Simulation summary

Task: estimate the derived from displacements and Berry phases for the dielectric response (r2SCAN+U) result for Mo₃FeCs₄O₁₂ (#9).
Answer: mean polar phonon frequency 77 cm-1